DFT results

1. In$_2$Al$_3$N$_5$ (R3m, rhombohedral), on the lattice of Ga2Al3N5: PBE calculated smallest direct gap 1.315 eV
2. GaSc3N4 (P-43m): r2SCAN0 calculated smallest direct gap 4.370 eV
3. Pb$_2$HfTiO$_6$ (Pmm2, orthorhombic), -1.6% biaxial strain in the (001) plane: r2SCANh (remark: doubtful: the k-points may have missed a band edge, or a crossing of bands) calculated smallest direct gap 3.548 eV
4. B2NP (R3m), +3% biaxial strain in the (0001) plane: PW91 calculated smallest direct gap 1.174 eV